DFT results

Task: estimate the r2SCAN+rVV10 with HSE06 band edges result for AlSb (110) [F-43m]/AgInSe2 (101) [I-42d].
Answer: ΔEv (AlSb relative to AgInSe2) 0.44 eV and ΔEc (AlSb relative to AgInSe2) 1.11 eV

Q: What does r2SCAN+rVV10 with dielectric-dependent hybrid r2SCAN band edges give for AlInAs2 (100) [P-4m2] [zincblende (110)]/AlInP2 (100) [P-4m2] [zincblende (110)] (remark: not checked against measurements)?
A: The ΔEv (AlInAs2 relative to AlInP2) is 0.56 eV and the ΔEc (AlInAs2 relative to AlInP2) is -0.22 eV.

Task: estimate the r2SCAN+rVV10 with HSE06 band edges result for CdS (10-10) [P6_3mc]/Y2SiO5 (10-1) [C2/c].
Answer: ΔEv (CdS relative to Y2SiO5) 1.81 eV and ΔEc (CdS relative to Y2SiO5) -2.56 eV

Q: What does r2SCAN+rVV10 with HSE06 band edges give for Pna21 MgSiN2(010) on Pbcn Rh2O3(100)?
A: The ΔEv (MgSiN2 relative to Rh2O3) is -0.77 eV and the ΔEc (MgSiN2 relative to Rh2O3) is 2.25 eV.

Q: What does r2SCAN+rVV10 with HSE06 band edges give for Cs2TeBr6 (111) [Fm-3m]/BiO2 (111) [C2/c]?
A: The ΔEv (Cs2TeBr6 relative to BiO2) is 1.13 eV and the ΔEc (Cs2TeBr6 relative to BiO2) is 1.26 eV.

Q: What does r2SCAN+rVV10 with HSE06 band edges give for AlGaAs2 (100) [P-4m2] [zincblende (110)]/BAs (110) [F-43m]?
A: The ΔEv (AlGaAs2 relative to BAs) is -0.54 eV and the ΔEc (AlGaAs2 relative to BAs) is -0.54 eV.

Q: What does r2SCAN+rVV10 with HSE06 band edges give for CdZnTe2 (100) [P-4m2] [zincblende (110)]/ScAuSn (110) [F-43m]?
A: The ΔEv (CdZnTe2 relative to ScAuSn) is -1.40 eV and the ΔEc (CdZnTe2 relative to ScAuSn) is -0.03 eV.

Q: What does r2SCAN+rVV10 with HSE06 band edges give for PdS (110) [P4_2/m]/Li2AgSb (110) [F-43m]?
A: The ΔEv (PdS relative to Li2AgSb) is -1.25 eV and the ΔEc (PdS relative to Li2AgSb) is -1.04 eV.

Task: estimate the r2SCAN+rVV10 with HSE06 band edges result for CuScS2 (11-20) [P3m1]/TiO2 (110) [P4_2/mnm].
Answer: ΔEv (CuScS2 relative to TiO2) 2.59 eV and ΔEc (CuScS2 relative to TiO2) 1.07 eV

Task: estimate the r2SCAN+rVV10 with dielectric-dependent hybrid r2SCAN band edges result for CdSnP2 (110) [I-42d]/AlGaAs2 (112) [P-4m2] [zincblende (110)], coincidence cell 3 (remark: not checked against measurements).
Answer: ΔEv (CdSnP2 relative to AlGaAs2) -0.02 eV and ΔEc (CdSnP2 relative to AlGaAs2) -0.59 eV

Task: estimate the r2SCAN+rVV10 with HSE06 band edges result for Ga2AsP (112) [P-4m2] [zincblende (110)]/NbRuSb (110) [F-43m].
Answer: ΔEv (Ga2AsP relative to NbRuSb) 0.15 eV and ΔEc (Ga2AsP relative to NbRuSb) 0.92 eV

Q: What does r2SCAN+rVV10 with HSE06 band edges give for AlInN2 (100) [Pmc2_1] [wurtzite (11-20)]/Ca4P2O (110) [I4/mmm]?
A: The ΔEv (AlInN2 relative to Ca4P2O) is -1.04 eV and the ΔEc (AlInN2 relative to Ca4P2O) is -0.56 eV.

Task: estimate the r2SCAN+rVV10 with HSE06 band edges result for ZnO (10-10) [P6_3mc]/BaBiO3 (20-1) [C2/m].
Answer: ΔEv (ZnO relative to BaBiO3) -1.54 eV and ΔEc (ZnO relative to BaBiO3) 0.40 eV

Task: estimate the r2SCAN+rVV10 with HSE06 band edges result for Ge4As2Te7 (0001) [R-3m]/BaTiF6 (11-20) [R-3m].
Answer: ΔEv (Ge4As2Te7 relative to BaTiF6) 6.04 eV

Q: What does r2SCAN+rVV10 with HSE06 band edges give for CsPbBr3 (100) [Pm-3m]/InN (11-20) [P6_3mc]?
A: The ΔEv (CsPbBr3 relative to InN) is 0.87 eV.

Task: estimate the r2SCAN+rVV10 with HSE06 band edges result for F-43m SiGe(110) on Fd-3m ZnAl2O4(110).
Answer: ΔEv (SiGe relative to ZnAl2O4) 3.97 eV and ΔEc (SiGe relative to ZnAl2O4) -1.06 eV